formula & symmetry & functional & result \\
\hline
Cs2LiPuF6 & Fm-3m & DFT-r2SCAN & minimum lithium–fluorine bond distance d_min 2.17 Å; minimum plutonium–fluorine bond distance d_min 2.29 Å; minimum cesium–fluorine bond distance d_min 3.15 Å \\
TlNbWO6 & Imma & DFT-r2SCAN & minimum tungsten–oxygen bond distance d_min 1.90 Å; minimum niobium–oxygen bond distance d_min 1.96 Å; minimum thallium–oxygen bond distance d_min 2.79 Å \\
LaCo2Ni3 & Cmmm & DFT-r2SCAN & smallest cobalt–cobalt separation d_min 2.40 Å; minimum cobalt–nickel bond distance d_min 2.40 Å; minimum lanthanum–nickel bond distance d_min 2.89 Å \\
YCoNiGe2 & I-4m2 & DFT-r2SCAN & minimum cobalt–germanium bond distance d_min 2.34 Å; minimum nickel–germanium bond distance d_min 2.34 Å; minimum yttrium–germanium bond distance d_min 3.11 Å \\
La2Ir3ZnP4 & P-4m2 & DFT-r2SCAN & minimum iridium–phosphorus bond distance d_min 2.37 Å; minimum zinc–phosphorus bond distance d_min 2.51 Å; minimum lanthanum–phosphorus bond distance d_min 3.15 Å \\
ScNb3In2C2 & P3m1 & DFT-r2SCAN & minimum niobium–carbon bond distance d_min 2.19 Å; minimum scandium–carbon bond distance d_min 2.25 Å; minimum niobium–indium bond distance d_min 3.04 Å \\
Nb4W3 & R-3m & DFT-r2SCAN & smallest niobium–niobium separation d_min 2.76 Å; minimum niobium–tungsten bond distance d_min 2.78 Å; smallest tungsten–tungsten separation d_min 2.79 Å \\
SrPd3Cu2 & P6/mmm & DFT-r2SCAN & minimum palladium–copper bond distance d_min 2.57 Å; minimum strontium–copper bond distance d_min 3.15 Å \\